First-principles data

Formula, Case, Theory, Remark, Reactive adsorption energy from the gas (negative if exothermic) [eV]
Cl2 adsorbed on bare Ti(0001), "coverage 0.84 per nm², reacted: split into 2 × Cl (on Ti), 1 Cl-Cl bond opened", r2SCAN+rVV10, this method missed its lab check; the slab's magnetism is unchecked; the slab's magnetism is probably much exaggerated, -7.77
"InMe3 adsorbed on bare Si(100), with buckled dimers (p(2×2))", "coverage 0.85 per nm², reacted: split into InCH3 (on Si) and 2 × CH3 (on Si), 2 In-C bonds opened", r2SCAN+rVV10, this method missed its lab check; other products may be lower, -5.04
"O2 on H-covered Ru(0001) (θ_H = 1 ML, fcc hollows)", "coverage 0.99 per nm², reacted: O2H (with H from the surface, on Ru)", RPBE, not checked against measurements; other products may be lower, -0.60
ClF3 on amorphous SiO2 with 4.1 Si-CH3 groups/nm², "coverage 0.69 per nm², reacted: split into FCl (unbound), CH3F (with CH3 from the surface, unbound) and F (on Si), 2 Cl-F bonds opened", RPBE-D3//r2SCAN+rVV10, "not checked against measurements; one small patch, and a learned potential made the glass; other products may be lower", -5.71
"H2S/α-Al2O3(1-102), hydroxylated (terminal OH: 4.1 nm⁻², bridging OH: 4.1 nm⁻²)", "coverage 0.82 per nm², reacted: split into SH (on Al) and H (on O), 1 S-H bond opened", rev-vdW-DF2//r2SCAN+rVV10, not checked against measurements; other products may be lower, -1.40
PCl3 adsorbed on the bare (111) facet of Cu, "coverage 1.14 per nm², reacted: split into P (on Cu) and 3 × Cl (on Cu), 3 P-Cl bonds opened", vdW-DF2, the same calculation in r2SCAN+rVV10 missed its lab check; the product may have another structure in this method; other products may be lower, -2.50
BCl3 on wurtzite ZnO(0001) hydroxylated with 5.6 bridging OH per square nanometre, "coverage 0.92 per nm², reacted: split into BCl (on O) and 2 × Cl (on Zn), 2 B-Cl bonds opened", HSE06-D3//r2SCAN+rVV10, not checked against measurements; the slab has an unscreened polarization field; other products may be lower, -5.48
adsorbed B2H6 on clean NiAl(110), "coverage 1.08 per nm², reacted: split into B2H5 (on Al and Ni) and H (on Ni), 2 B-H bonds opened", rev-vdW-DF2, the same calculation in r2SCAN+rVV10 missed its lab check; other products may be lower, -1.30
Mo(NtBu)2(NMe2)2 adsorbed on bare Mo(110), "coverage 0.65 per nm², reacted: split into MoC10H24N3 (on Mo) and C2H6N (on Mo), 1 Mo-N bond opened", rev-vdW-DF2, the same calculation in r2SCAN+rVV10 missed its lab check; other products may be lower, -5.27
"MoF6 adsorbed on fluorinated monoclinic HfO2(001), with 7.6 bridging F per nm²", "coverage 0.95 per nm², reacted: split into MoF5 (on Hf and O) and F (on Hf), 1 Mo-F bond opened", r2SCAN+rVV10, "not checked against measurements; one of several forms of this termination; the surface is metastable, as it has a lower form; other products may be lower", -1.95
"ZnMe2 adsorbed on hydroxylated β-Ga2O3(010), with 5.8 terminal OH and 5.8 bridging OH per nm²", "coverage 0.73 per nm², reacted: split into ZnCH3 (on O) and CH3 (on Ga), 1 Zn-C bond opened", ωB97M-V//r2SCAN+rVV10, not checked against measurements; other products may be lower, -1.39
"InMe3 adsorbed on bare cubic TaN(100), distorted", "coverage 0.65 per nm², reacted: split into InCH3 (on Ta) and 2 × CH3 (on Ta), 2 In-C bonds opened", rev-vdW-DF2, "the same calculation in r2SCAN+rVV10 missed its lab check; the thin slab distorts; the surface is metastable, as it has a lower form; other products may be lower", -2.66
"ZnEt2 adsorbed on Si0.5Ge0.5(100), with OH on each dimer's Si and H on its Ge, on alternate sides of the row", "coverage 0.82 per nm², reacted: split into ZnC2H5 (on Ge and O) and C2H5 (on Si), 1 Zn-C bond opened", rev-vdW-DF2//r2SCAN+rVV10, not checked against measurements; one random arrangement of the alloy; other products may be lower, -1.15
"acetylacetone (enol) adsorbed on hydroxylated bixbyite Y2O3(111), with 3.1 bridging OH per nm²", "coverage 0.52 per nm², reacted: split into C5H7O2 (on Y) and H (on O), 1 O-H bond opened", rev-vdW-DF2//r2SCAN+rVV10, not checked against measurements; other products may be lower, -2.16
SiHMe3 adsorbed on bare C54-TiSi2(001), "coverage 0.64 per nm², reacted: split into SiC3H9 (on Si and Ti) and H (on Si and Ti), 1 Si-H bond opened", r2SCAN+rVV10, "not checked against measurements; the thin slab distorts; the surface is metastable, as it has a lower form; other products may be lower", -0.99
"SiMe3F adsorbed on hydroxylated monoclinic ZrO2(-111), with 4.5 bridging OH per nm²", "coverage 0.75 per nm², reacted: split into SiC3H9 (on O) and F (on Zr), 1 Si-F bond opened", r2SCAN+rVV10, not checked against measurements; other products may be lower, -1.32
ZnMe2 adsorbed on bare W(110), "coverage 0.88 per nm², reacted: split into ZnCH3 (on W) and CH3 (on W), 1 Zn-C bond opened", rev-vdW-DF2, the same calculation in r2SCAN+rVV10 missed its lab check; other products may be lower, -2.36
SiH2Cl2 on fluorinated bixbyite In2O3(111) (3.4 bridging F/nm²), "coverage 0.56 per nm², reacted: split into SiH2Cl (on O) and Cl (on In), 1 Si-Cl bond opened", HSE06-D3//r2SCAN+rVV10, not checked against measurements; other products may be lower, -1.87
"tBuNH2 adsorbed on hydroxylated anatase TiO2(001), with 4.7 terminal OH per nm²", "coverage 0.78 per nm², reacted: C4H12N (with H from the surface, unbound)", rev-vdW-DF2//r2SCAN+rVV10, not checked against measurements; the real surface's reconstruction is left out; other products may be lower, -1.36
AlMe2Cl on clean Ni(100), "coverage 1.04 per nm², reacted: split into AlCH3 (on Ni), CH3 (on Ni) and Cl (on Ni), 1 Al-C and 1 Al-Cl bonds opened", rev-vdW-DF2, "the same calculation in r2SCAN+rVV10 missed its lab check; counts from the monomer, though the vapour can be largely dimers; other products may be lower", -2.53
"CF on NH-terminated TiN(111), with 1 ML NH in the next-layer N sites", "coverage 1.08 per nm², reacted: split into CHN (with NH from the surface, unbound) and F (on Ti), 1 C-F bond opened", RPBE, not checked against measurements; an idealized termination; other products may be lower, -4.09
MeSO3H adsorbed on bare β-Mo2N(001), "coverage 0.69 per nm², reacted: split into CH3SO2 (on Mo) and OH (on Mo), 1 S-O bond opened", rev-vdW-DF2, "the same calculation in r2SCAN+rVV10 missed its lab check; the surface is metastable, as it has a lower form; other products may be lower", -4.01
"clean NiSi(010) with adsorbed SiF2, face indexed in Pnma with b the shortest axis", "coverage 0.89 per nm², reacted: split into SiF (on Ni and Si) and F (on Si), 1 Si-F bond opened", rev-vdW-DF2, "not checked against measurements; the thin slab distorts; the surface is metastable, as it has a lower form; other products may be lower", -2.66
adsorbed SiCl4 on clean InAs(110), "coverage 0.64 per nm², reacted: split into SiCl3 (on As) and Cl (on In), 1 Si-Cl bond opened", HSE06-D3//r2SCAN+rVV10, the same calculation in r2SCAN+rVV10 missed its lab check; other products may be lower, -1.56